Calculated properties

| Crystal | Space group | Case | Functional | Calculated bandgap energy [eV] |
|---|---|---|---|---|
| TaMoRuCo4Rh | Amm2, no. 38 | +1.5% uniaxial strain parallel to [100] | HSE06 | 0.0 |
| Cs2HfBr5I | I4mm, no. 107 | biaxially strained by +2% in the (110) plane | HSE06 | 3.9 |
| Rb2GeCl4 | C2/m, no. 12 | - | RS-DDH | 4.7 |
| Mg2NiO3 | Immm, no. 71 | - | PBEsol | 1.3 |